Simulation summary

- M-phase (P21/c) ZrO$_2$ (-111) film with 5 layers of metal ions and vacuum on both sides, with 1 × (O replaced by 2 F) on each face per 44 Å² cell: one-shot HSE06 on r²SCAN+rVV10 orbitals and geometries (remark: not checked against measurements) surface energy (mean of both faces, relative to the crystal and free HF and H2O at 0 K) 0.26 J/m², energy relative to the bulk monoclinic (P21/c) phase and free HF and H2O at 0 K 72.5 meV per cation, energy change from the bare film (per O replaced by 2 F, taking up HF and giving off H2O, negative if favorable) -2.166 eV, change in ionisation energy from the bare film (from the bulk band edge, mean of both faces) 0.18 eV